DFT results

HISS gives an O dangling bond (backed by three Hf) with added H near the interface of amorphous HfO2 on monolayer WS2 (1.5 Å into the amorphous HfO2 from interface 2) (remark: one site in one model; a lower structure may be missing; not checked against measurements) an energy released on binding a free H atom, with the defect in charge state 0 both before and after of 5.09 eV, an energy released on binding a free H atom, Fermi level at the middle of the monolayer WS$_{2}$ band gap of 3.96 eV and a passivation energy relative to a free H atom (positive for binding), E$_{F}$ at the conduction-band edge of monolayer WS$_{2}$ of 2.88 eV. hybrid DFT (HSE06) gives missing O atom with H added, near the boundary of amorphous ZrO$_{2}$ on amorphous Al$_{2}$O$_{3}$ (0.1 Å into the amorphous Al2O3 from interface 1) (remark: one site in one model; includes a wider rearrangement of the stack; a lower structure may be missing; the passivant doesn't stay bonded at the defect; its depth differs with its charge; not checked against measurements) a binding energy with respect to atomic H (positive = exothermic binding) at E$_{F}$ = E$_{V}$ of amorphous ZrO$_{2}$ of 5.62 eV and a detachment energy of hydrogen as a free atom when the Fermi level lies at midgap of amorphous ZrO$_{2}$ of 3.09 eV. hybrid DFT (HSE06) predicts that a near-interface B–H complex (B on the Si site) in Si$_{4}$O$_{5}$N$_{2}$/Si(001) (1.1 Å into the Si from interface 1) (remark: one site in one model; includes a wider rearrangement of the stack; not checked against measurements) has an energy released on binding a free H atom, with the defect in charge state +1 both before and after of 0.40 eV. DFT (r2SCAN) predicts that missing O atom with H added, near the boundary of amorphous HfO$_{2}$ on amorphous SiO$_{2}$ (1.5 Å into the amorphous SiO2 from interface 1) (remark: one site in one model; the passivant doesn't stay bonded at the defect; its depth differs with its charge; not checked against measurements) has a binding energy with respect to atomic H (positive = exothermic binding) at E$_{F}$ = E$_{V}$ of amorphous HfO$_{2}$ of 3.92 eV. hybrid DFT (HSE06) gives an interfacial N dangling bond backed by two Ga and one Al, with H added, in Si$_{3}$N$_{4}$ on the polar faces of Al$_{0.25}$Ga$_{0.75}$N (1.0 Å into the Al0.25Ga0.75N from interface 2, the N face, (000-1), of Al0.25Ga0.75N against Si3N4) (remark: one site in one model; a nearby site is lower; a lower state of another sort isn't counted; a lower structure may be missing; a form with H as a separate proton is probably lower; not checked against measurements) an energy released on binding a free H atom, with the defect in charge state 0 both before and after of 4.24 eV. DFT (r2SCAN) gives N on Si's site with added H near the interface of nitrided SiO2 on Si(001) (2.6 Å into the Si from interface 1) (remark: one site in one model; includes a wider rearrangement of the stack; the passivant doesn't stay bonded at the defect; not checked against measurements) an energy released on binding a free H atom, with the defect in charge state 0 both before and after of 3.70 eV, an E$_{bind}$ (isolated H atom reference, E$_{F}$ = E$_{VBM}$(Si), > 0 if bound) of 3.92 eV and an E$_{b}$ vs. free H atom (E$_{F}$ at Si midgap, positive if bound) of 3.59 eV. DFT (r2SCAN) gives Al on Ga's site with added H near the interface of amorphous Al2O3 on amorphous InGaZnO4 (2.6 Å into the amorphous InGaZnO4 from interface 2) (remark: one site in one model; not checked against measurements) a binding energy with respect to atomic H (positive = exothermic binding) at E$_{F}$ = E$_{V}$ of amorphous InGaZnO$_{4}$ of 4.86 eV, a detachment energy of hydrogen as a free atom when the Fermi level lies at midgap of amorphous InGaZnO$_{4}$ of 4.10 eV and an energy gain on capture of a free H atom (positive if bound), Fermi level at the a-InGaZnO$_{4}$ conduction band minimum of 3.34 eV. DFT (r2SCAN) predicts that an In dangling bond (backed by two P and one O) with added H near the interface of Al2O3 on In-terminated InP(001) (0.3 Å into the InP from interface 2, the lower cation-terminated (001) face of InP against Al2O3) (remark: one site in one model; the defect moves or rebonds away from this site; a lower structure may be missing; not checked against measurements) has a binding energy relative to an isolated H atom with the Fermi level at midgap of InP (positive = bound) of 1.94 eV and an energy gain on capture of a neutral H atom from vacuum (Fermi level at the InP conduction-band minimum, positive if exothermic) of 2.44 eV. HISS predicts that O on C's site with added H near the interface of nitrided SiO2 on the polar faces of 4H-SiC (6.8 Å into the 4H-SiC from interface 1, the Si face, (0001), of 4H-SiC against nitrided SiO2) (remark: one site in one model; the passivant doesn't stay bonded at the defect; not checked against measurements) has an energy released on binding a free H atom, with the defect in charge state +1 both before and after of 2.25 eV, an energy released on binding a free H atom, with the defect in charge state 0 both before and after of 1.67 eV, a H binding energy E$_{b}$ (vs. free atom, positive = bound, E$_{F}$ at the 4H-SiC VBM) of 1.14 eV, a H removal energy referenced to the free atom at E$_{F}$ = (E$_{c}$ + E$_{v}$)/2 of 4H-SiC (positive if bound) of 1.78 eV and an energy cost of removing the bound H as a free atom with E$_{F}$ at the conduction band edge of 4H-SiC of 1.87 eV. DFT (r2SCAN) gives Mg on Ga's site with added H near the interface of amorphous HfO2 on amorphous InGaZnO4 (3.1 Å into the amorphous InGaZnO4 from interface 1) (remark: one site in one model; includes a wider rearrangement of the stack; not checked against measurements) a detachment energy of hydrogen as a free atom when the Fermi level lies at midgap of amorphous InGaZnO$_{4}$ of 4.52 eV and an energy gain on capture of a free H atom (positive if bound), Fermi level at the a-InGaZnO$_{4}$ conduction band minimum of 3.76 eV. DFT (r2SCAN) predicts that an N dangling bond (backed by two Si) with added H near the interface of Si$_{3}$N$_{4}$ on the polar faces of GaN (1.8 Å into the amorphous Si3N4 from interface 2, the N face, (000-1), of GaN against Si3N4) (remark: one site in one model; a lower structure may be missing; not checked against measurements) has a binding energy relative to an isolated H atom with the Fermi level at midgap of GaN (positive = bound) of 4.41 eV and an energy gain on capture of a neutral H atom from vacuum (Fermi level at the GaN conduction-band minimum, positive if exothermic) of 3.23 eV. hybrid DFT (HSE06) gives a Si vacancy with added H near the interface of HfO2 on Si(001) (3.1 Å into the Si from interface 1, the upper (001) face of Si against HfO2) (remark: one site in one model; includes a wider rearrangement of the stack; its rebonding leaves an atom further out short of a bond; the passivant doesn't stay bonded at the defect; the defect moves or rebonds away from this site; its depth differs with its charge; not checked against measurements) an energy released on binding a free H atom, with the defect in charge state +2 both before and after of 2.76 eV. DFT (r2SCAN) predicts that a Si vacancy with added H near the interface of HfO2/SiO2 on Si0.75Ge0.25(001) strained to Si (3.1 Å into the Si0.75Ge0.25 from interface 1, the upper (001) face of Si0.75Ge0.25 against SiO2) (remark: one site in one model; a nearby site is lower; a lower state of another sort isn't counted; not checked against measurements) has an energy released on binding a free H atom, with the defect in charge state -1 both before and after of 3.24 eV. HSE06+D3(BJ) gives an S vacancy with added H near the interface of amorphous HfO$_{2}$ on monolayer MoS$_{2}$ (1.5 Å into the monolayer MoS2 from interface 1) (remark: one site in one model; not checked against measurements) an energy released on binding a free H atom, with the defect in charge state -2 both before and after of 2.53 eV. DFT (r2SCAN) gives near-interface C_O plus H in an a-SiO$_{2}$/a-InGaZnO$_{4}$ stack (2.2 Å into the amorphous InGaZnO4 from interface 2) (remark: one site in one model; includes a wider rearrangement of the stack; an unsure charge correction; the passivant doesn't stay bonded at the defect; not checked against measurements) an energy released on binding a free H atom, with the defect in charge state +4 both before and after of 1.93 eV, a binding energy with respect to atomic H (positive = exothermic binding) at E$_{F}$ = E$_{V}$ of amorphous InGaZnO$_{4}$ of 4.16 eV, a detachment energy of hydrogen as a free atom when the Fermi level lies at midgap of amorphous InGaZnO$_{4}$ of 3.41 eV and an energy gain on capture of a free H atom (positive if bound), Fermi level at the a-InGaZnO$_{4}$ conduction band minimum of 2.65 eV.